{"compound": "gaseous Y(NCO)3", "system": "name: tris(isocyanato)yttrium", "method": "CCSD(T)//ωB97X-D3(BJ)", "remark": "not checked against measurements", "first vertical ionization energy [eV]": 10.79, "IP_ad [eV]": 10.24, "vertical electron affinity (VEA) [eV]": 1.51, "electron affinity (adiabatic) [eV]": 1.74, "first VDE of the corresponding monoanion [eV]": 2.01}
{"compound": "amorphous In-Ga-O with In:Ga = 1:2", "system": "O atom (bonded to 2 In and 1 Ga; 3.37 Å from the defect) at an O vacancy holding one H (charge -1; as H on metal; the missing O was bonded to 2 In and 2 Ga; nearest metals In at 1.8 Å, Ga at 2.0 Å, In at 2.1 Å, Ga at 2.5 Å and Ga at 3.7 Å)", "method": "DFT-r2SCAN", "remark": "such values missed their lab check; a learned potential made the glass; metals trap two of the electrons, and in HSE06 such forms are almost never as stable as charge +1", "C_Q (e²qQ/h) of ¹⁷O [MHz]": 4.42, "asymmetry parameter of the nuclear quadrupole interaction": 0.26}
{"compound": "amorphous In-Ga-O with In:Ga = 1:1", "system": "Ga atom (with a share of the trapped electrons; neighbours O at 1.91, 1.92 and 1.94 Å; nearest metal In at 2.69 Å; 1.72 Å from the defect) at an O vacancy holding one H (charge -1; as H on metal; the missing O was bonded to 3 In and 1 Ga; nearest metals In at 1.6 Å, Ga at 1.7 Å, In at 2.4 Å, In at 2.4 Å and Ga at 3.6 Å)", "method": "DFT-r2SCAN", "remark": "a learned potential made the glass; metals trap two of the electrons, and in HSE06 such forms are almost never as stable as charge +1", "increase in s-electron count within the atomic sphere relative to the same atom without the defect": 0.09}
{"compound": "WN", "space_group": "Pm-3m", "system": "N-site Rh, element-rich limits at μi = μi(pure element) or where a vacancy formation energy reaches zero, other compounds neglected", "method": "RPBE on r2SCAN geometries", "remark": "not checked against measurements", "heat of solution of bulk rhodium at the W-rich limit [eV]": 2.73, "heat of solution of bulk rhodium at the N-rich limit [eV]": 3.21}